DFT results

SiO2(101) surface in the α-cristobalite phase with a silanol number of 4.9 OH/nm² (single silanols), etch step (*O)2(*S)SiF + HCl(g) → (*O)2SiClF + *SH (HCl breaking the Si-S back bond; S in place of one of the site's O neighbours), simulation cell of 1.63 nm² by HSE06-D3(BJ)//r2SCAN+rVV10 (remark: r2SCAN+rVV10 missed its lab check on barriers) => E_act (adsorbed reactants → TS) 1.33 eV, TS energy relative to isolated reactants 1.00 eV, activation energy of the reverse reaction 0.36 eV, overall activation energy (maximum energy increase from any state to any subsequent state) 1.33 eV
clean Si(111)-2×2 with adatoms, reaction PH3(g) → PH2* + H* (dissociative adsorption; PH2 goes to the Si rest atom and H to the Si adatom) at an adatom and the nearest rest atom (bare Si and bare Si), 1.54 nm² cell by HSE06-D3(BJ)//r2SCAN+rVV10 (remark: r2SCAN+rVV10 missed its lab check on barriers; the path was followed in a higher electronic state; the surface has already gained unpaired spins) => barrier height referenced to the adsorbed state 0.26 eV